Task: estimate the transition-state theory with Eckart tunneling on PBE0-D3(BJ)//ωB97X-D3(BJ) result for the gas-phase abstraction Ti(N(CH3)2)2Cl2 + NH2 → Ti(CH3NCH2)(N(CH3)2)Cl2 + NH3 (remark: not checked against measurements).
Answer: log10 of the rate constant in cm³ molecule⁻¹ s⁻¹ (100 °C, high-pressure limit) -14.0, log10 of the rate constant in cm³ molecule⁻¹ s⁻¹ (200 °C, high-pressure limit) -14.0, log10 of the rate constant in cm³ molecule⁻¹ s⁻¹ (300 °C, high-pressure limit) -14.0 and log10 of the rate constant in cm³ molecule⁻¹ s⁻¹ (400 °C, high-pressure limit) -14.0

Q: What does transition-state theory with Eckart tunneling on CCSD(T)//ωB97X-D3(BJ) give for the gas-phase protolysis ZrCl4 + CH3CH(CH3)OH → Zr(CH3CH(CH3)O)Cl3 + HCl (remark: the same calculation in ωB97M-V missed its lab check on rates; its basis overbinds saddles with such heavy atoms, so the barrier is probably too low)?
A: The log10 of the rate constant in cm³ molecule⁻¹ s⁻¹ (100 °C, high-pressure limit) is -13.6, the log10 of the rate constant in cm³ molecule⁻¹ s⁻¹ (200 °C, high-pressure limit) is -13.8, the log10 of the rate constant in cm³ molecule⁻¹ s⁻¹ (300 °C, high-pressure limit) is -14.0 and the log10 of the rate constant in cm³ molecule⁻¹ s⁻¹ (400 °C, high-pressure limit) is -14.0.

Q: What does transition-state theory with Eckart tunneling on PBE0-D3(BJ)//ωB97X-D3(BJ) give for the abstraction reaction GaF3 + GeH3 → GaF2 + GeH3F in the gas phase (remark: overstated, as the saddle lies below the reactants)?
A: The log10 of the rate constant in cm³ molecule⁻¹ s⁻¹ (100 °C, high-pressure limit) is -10.5, the log10 of the rate constant in cm³ molecule⁻¹ s⁻¹ (200 °C, high-pressure limit) is -11.0, the log10 of the rate constant in cm³ molecule⁻¹ s⁻¹ (300 °C, high-pressure limit) is -11.4 and the log10 of the rate constant in cm³ molecule⁻¹ s⁻¹ (400 °C, high-pressure limit) is -11.6.

Q: What does transition-state theory with Eckart tunneling on r2SCAN-D4//ωB97X-D3(BJ) give for the protonolysis reaction Nb(CH3)3Cl2(g) + CH3OH(g) → Nb(CH3O)(CH3)2Cl2(g) + CH4(g) (remark: the same calculation in ωB97M-V missed its lab check on rates)?
A: The log10 of the rate constant in cm³ molecule⁻¹ s⁻¹ (100 °C, high-pressure limit) is -18.0, the log10 of the rate constant in cm³ molecule⁻¹ s⁻¹ (200 °C, high-pressure limit) is -17.4, the log10 of the rate constant in cm³ molecule⁻¹ s⁻¹ (300 °C, high-pressure limit) is -16.9 and the log10 of the rate constant in cm³ molecule⁻¹ s⁻¹ (400 °C, high-pressure limit) is -16.5.

Q: What does transition-state theory with Eckart tunneling on ωB97M-V//ωB97X-D3(BJ) give for the gas-phase protolysis Al(CH3CH(CH3)O)(CH3)2 + PH3 → Al(CH3CH(CH3)O)(CH3)(PH2) + CH4 (remark: this method missed its lab check on rates)?
A: The log10 of the rate constant in cm³ molecule⁻¹ s⁻¹ (100 °C, high-pressure limit) is -30.1, the log10 of the rate constant in cm³ molecule⁻¹ s⁻¹ (200 °C, high-pressure limit) is -26.9, the log10 of the rate constant in cm³ molecule⁻¹ s⁻¹ (300 °C, high-pressure limit) is -24.7 and the log10 of the rate constant in cm³ molecule⁻¹ s⁻¹ (400 °C, high-pressure limit) is -23.1.

Q: What does transition-state theory with Eckart tunneling on PW6B95-D3(BJ)//ωB97X-D3(BJ) give for the bimolecular gas-phase addition step HBr + RuOF4 → Ru(OH)BrF4 (remark: not checked against measurements; spin-contaminated; part of the path wasn't followed, so the barrier may be higher; needs a change of spin, so may be far slower; another path, which needs no crossing of spins, may set the rate; a far lower saddle may exist; may be far slower at low pressure)?
A: The log10 of the rate constant in cm³ molecule⁻¹ s⁻¹ (100 °C, triplet path, high-pressure limit) is -27.8, the log10 of the rate constant in cm³ molecule⁻¹ s⁻¹ (200 °C, triplet path, high-pressure limit) is -24.5, the log10 of the rate constant in cm³ molecule⁻¹ s⁻¹ (300 °C, triplet path, high-pressure limit) is -22.3 and the log10 of the rate constant in cm³ molecule⁻¹ s⁻¹ (400 °C, triplet path, high-pressure limit) is -20.7.

Q: What does transition-state theory with Eckart tunneling on ωB97M-V//ωB97X-D3(BJ) give for the gas-phase protolysis B(CH3)3 + CH3OH → B(CH3)2(OCH3) + CH4 (remark: this method missed its lab check on rates)?
A: The log10 of the rate constant in cm³ molecule⁻¹ s⁻¹ (100 °C, high-pressure limit) is -25.9, the log10 of the rate constant in cm³ molecule⁻¹ s⁻¹ (200 °C, high-pressure limit) is -23.6, the log10 of the rate constant in cm³ molecule⁻¹ s⁻¹ (300 °C, high-pressure limit) is -22.0 and the log10 of the rate constant in cm³ molecule⁻¹ s⁻¹ (400 °C, high-pressure limit) is -20.8.

Task: estimate the transition-state theory with Eckart tunneling on CCSD(T)//ωB97X-D3(BJ) result for the homogeneous gas reaction in which MoO2F2 and SiH2I2 swap ligands to yield MoO2FI and SiH2FI (remark: not checked against measurements; its basis overbinds saddles with such heavy atoms, so the barrier is probably too low).
Answer: log10 of the rate constant in cm³ molecule⁻¹ s⁻¹ (100 °C, high-pressure limit) -19.5, log10 of the rate constant in cm³ molecule⁻¹ s⁻¹ (200 °C, high-pressure limit) -18.6, log10 of the rate constant in cm³ molecule⁻¹ s⁻¹ (300 °C, high-pressure limit) -17.9 and log10 of the rate constant in cm³ molecule⁻¹ s⁻¹ (400 °C, high-pressure limit) -17.5

Task: estimate the transition-state theory with Eckart tunneling on ωB97M-V//ωB97X-D3(BJ) result for the gas-phase protolysis Ti(CH3O)2Br2 + CH3OH → Ti(CH3O)3Br + HBr (remark: this method missed its lab check on rates).
Answer: log10 of the rate constant in cm³ molecule⁻¹ s⁻¹ (100 °C, high-pressure limit) -15.6, log10 of the rate constant in cm³ molecule⁻¹ s⁻¹ (200 °C, high-pressure limit) -15.4, log10 of the rate constant in cm³ molecule⁻¹ s⁻¹ (300 °C, high-pressure limit) -15.3 and log10 of the rate constant in cm³ molecule⁻¹ s⁻¹ (400 °C, high-pressure limit) -15.2

Q: What does transition-state theory with Eckart tunneling on ωB97M-V//ωB97X-D3(BJ) give for the gas-phase ligand exchange between V(N(CH3)2)4 and SiH2Cl2 giving V(N(CH3)2)3Cl and SiH2ClN(CH3)2 (remark: not checked against measurements; part of the path wasn't followed, so the barrier may be higher)?
A: The log10 of the rate constant in cm³ molecule⁻¹ s⁻¹ (100 °C, high-pressure limit) is -19.8, the log10 of the rate constant in cm³ molecule⁻¹ s⁻¹ (200 °C, high-pressure limit) is -19.0, the log10 of the rate constant in cm³ molecule⁻¹ s⁻¹ (300 °C, high-pressure limit) is -18.5 and the log10 of the rate constant in cm³ molecule⁻¹ s⁻¹ (400 °C, high-pressure limit) is -18.1.

Q: What does transition-state theory with Eckart tunneling on PBE0-D3(BJ)//ωB97X-D3(BJ) give for the gas-phase protolysis Mo(CH2CHCH2)Cp(CO)2 + H2O2 → Mo(OOH)Cp(CO)2 + CH3CHCH2 (remark: the same calculation in ωB97M-V missed its lab check on rates; part of the path wasn't followed, so the barrier may be higher)?
A: The log10 of the rate constant in cm³ molecule⁻¹ s⁻¹ (100 °C, high-pressure limit) is -26.4, the log10 of the rate constant in cm³ molecule⁻¹ s⁻¹ (200 °C, high-pressure limit) is -23.9, the log10 of the rate constant in cm³ molecule⁻¹ s⁻¹ (300 °C, high-pressure limit) is -22.2 and the log10 of the rate constant in cm³ molecule⁻¹ s⁻¹ (400 °C, high-pressure limit) is -20.9.

Task: estimate the transition-state theory with Eckart tunneling on r2SCAN-D4//ωB97X-D3(BJ) result for the homogeneous gas reaction in which GeCl4 and GeH4 swap ligands to yield GeHCl3 and GeH3Cl (remark: not checked against measurements).
Answer: log10 of the rate constant in cm³ molecule⁻¹ s⁻¹ (100 °C, high-pressure limit) -36.6, log10 of the rate constant in cm³ molecule⁻¹ s⁻¹ (200 °C, high-pressure limit) -31.6, log10 of the rate constant in cm³ molecule⁻¹ s⁻¹ (300 °C, high-pressure limit) -28.3 and log10 of the rate constant in cm³ molecule⁻¹ s⁻¹ (400 °C, high-pressure limit) -25.9

Task: estimate the transition-state theory with Eckart tunneling on ωB97M-V//ωB97X-D3(BJ) result for the vapor-phase addition of CH3OH to the molybdenum complex Mo((CH3)3CN)2(N(CH3)2)2 to form Mo((CH3)3CNH)((CH3)3CN)(N(CH3)2)2(CH3O) (remark: not checked against measurements; may be far slower at low pressure).
Answer: log10 of the rate constant in cm³ molecule⁻¹ s⁻¹ (100 °C, high-pressure limit) -22.2, log10 of the rate constant in cm³ molecule⁻¹ s⁻¹ (200 °C, high-pressure limit) -20.9, log10 of the rate constant in cm³ molecule⁻¹ s⁻¹ (300 °C, high-pressure limit) -20.0 and log10 of the rate constant in cm³ molecule⁻¹ s⁻¹ (400 °C, high-pressure limit) -19.3

Task: estimate the transition-state theory with Eckart tunneling on ωB97M-V//ωB97X-D3(BJ) result for the gas-phase protolysis TaH3Cp2 + HCl → TaH3CpCl + CpH (remark: this method missed its lab check on rates).
Answer: log10 of the rate constant in cm³ molecule⁻¹ s⁻¹ (100 °C, high-pressure limit) -36.4, log10 of the rate constant in cm³ molecule⁻¹ s⁻¹ (200 °C, high-pressure limit) -31.4, log10 of the rate constant in cm³ molecule⁻¹ s⁻¹ (300 °C, high-pressure limit) -28.1 and log10 of the rate constant in cm³ molecule⁻¹ s⁻¹ (400 °C, high-pressure limit) -25.8

Q: What does transition-state theory with Eckart tunneling on r2SCAN-D4//ωB97X-D3(BJ) give for the oxidative-addition channel of the gas-phase Rh(acac)(CO) + H2S reaction leading to RhH(acac)(SH)(CO) (acac: acetylacetonate) (remark: the same calculation in ωB97M-V missed its lab check on rates; in ωB97M-V at 300 °C it's limited by collisions, so only an upper bound; overstated, as the saddle lies below the reactants; may be far slower at low pressure)?
A: The log10 of the rate constant in cm³ molecule⁻¹ s⁻¹ (100 °C, high-pressure limit) is -9.4, the log10 of the rate constant in cm³ molecule⁻¹ s⁻¹ (200 °C, high-pressure limit) is -9.3, the log10 of the rate constant in cm³ molecule⁻¹ s⁻¹ (300 °C, high-pressure limit) is -9.3 and the log10 of the rate constant in cm³ molecule⁻¹ s⁻¹ (400 °C, high-pressure limit) is -9.3.

Q: What does transition-state theory with Eckart tunneling on PBE0-D3(BJ)//ωB97X-D3(BJ) give for the gas-phase oxidative addition of PH3 to the cyclooctadiene complex Pt(CH3)2(cod), yielding PtH(CH3)2(PH2)(cod) (cod: 1,5-cyclooctadiene) (remark: the same calculation in ωB97M-V missed its lab check on rates; may be far slower at low pressure)?
A: The log10 of the rate constant in cm³ molecule⁻¹ s⁻¹ (100 °C, high-pressure limit) is -25.8, the log10 of the rate constant in cm³ molecule⁻¹ s⁻¹ (200 °C, high-pressure limit) is -23.4, the log10 of the rate constant in cm³ molecule⁻¹ s⁻¹ (300 °C, high-pressure limit) is -21.8 and the log10 of the rate constant in cm³ molecule⁻¹ s⁻¹ (400 °C, high-pressure limit) is -20.6.

Q: What does transition-state theory with Eckart tunneling on CCSD(T)//ωB97X-D3(BJ) give for the protonolysis reaction AlH2(C2H5)(g) + H2(g) → AlH3(g) + C2H6(g) (remark: the same calculation in ωB97M-V missed its lab check on rates)?
A: The log10 of the rate constant in cm³ molecule⁻¹ s⁻¹ (100 °C, high-pressure limit) is -26.9, the log10 of the rate constant in cm³ molecule⁻¹ s⁻¹ (200 °C, high-pressure limit) is -23.9, the log10 of the rate constant in cm³ molecule⁻¹ s⁻¹ (300 °C, high-pressure limit) is -21.9 and the log10 of the rate constant in cm³ molecule⁻¹ s⁻¹ (400 °C, high-pressure limit) is -20.5.

Q: What does transition-state theory with Eckart tunneling on PBE0-D3(BJ)//ωB97X-D3(BJ) give for the abstraction reaction Ga(C2H5)3 + NH2 → Ga(CH3CH)(C2H5)2 + NH3 in the gas phase (remark: overstated, as the saddle lies below the reactants)?
A: The log10 of the rate constant in cm³ molecule⁻¹ s⁻¹ (100 °C, high-pressure limit) is -10.4, the log10 of the rate constant in cm³ molecule⁻¹ s⁻¹ (200 °C, high-pressure limit) is -10.9, the log10 of the rate constant in cm³ molecule⁻¹ s⁻¹ (300 °C, high-pressure limit) is -11.3 and the log10 of the rate constant in cm³ molecule⁻¹ s⁻¹ (400 °C, high-pressure limit) is -11.4.

Q: What does transition-state theory with Eckart tunneling on PW6B95-D3(BJ)//ωB97X-D3(BJ) give for the gas-phase reaction Si(OCH3)3(CH2CH2CH3) + Si(OH)(OSiH3)3 → Si(OH)(OCH3)2(CH2CH2CH3) + Si(OCH3)(OSiH3)3 (second reactant: a molecular model of a lone silanol; surface modeled: silica) (remark: not checked against measurements; one step's saddle wasn't found in DFT)?
A: The log10 of the rate constant in cm³ molecule⁻¹ s⁻¹ (100 °C, high-pressure limit) is -27.0, the log10 of the rate constant in cm³ molecule⁻¹ s⁻¹ (200 °C, high-pressure limit) is -25.3, the log10 of the rate constant in cm³ molecule⁻¹ s⁻¹ (300 °C, high-pressure limit) is -24.2 and the log10 of the rate constant in cm³ molecule⁻¹ s⁻¹ (400 °C, high-pressure limit) is -23.3.

Task: estimate the transition-state theory with Eckart tunneling on ωB97M-V//ωB97X-D3(BJ) result for the gas-phase protolysis InH2Cl + H2 → InH3 + HCl (remark: this method missed its lab check on rates).
Answer: log10 of the rate constant in cm³ molecule⁻¹ s⁻¹ (100 °C, high-pressure limit) -29.0, log10 of the rate constant in cm³ molecule⁻¹ s⁻¹ (200 °C, high-pressure limit) -25.3, log10 of the rate constant in cm³ molecule⁻¹ s⁻¹ (300 °C, high-pressure limit) -22.9 and log10 of the rate constant in cm³ molecule⁻¹ s⁻¹ (400 °C, high-pressure limit) -21.2

Task: estimate the transition-state theory with Eckart tunneling on CCSD(T)//ωB97X-D3(BJ) result for the homogeneous gas reaction in which MoOF4 and SiH2I2 swap ligands to yield MoOF3I and SiH2FI (remark: not checked against measurements; part of the path wasn't followed, so the barrier may be higher; its basis overbinds saddles with such heavy atoms, so the barrier is probably too low).
Answer: log10 of the rate constant in cm³ molecule⁻¹ s⁻¹ (100 °C, high-pressure limit) -20.7, log10 of the rate constant in cm³ molecule⁻¹ s⁻¹ (200 °C, high-pressure limit) -19.5, log10 of the rate constant in cm³ molecule⁻¹ s⁻¹ (300 °C, high-pressure limit) -18.7 and log10 of the rate constant in cm³ molecule⁻¹ s⁻¹ (400 °C, high-pressure limit) -18.1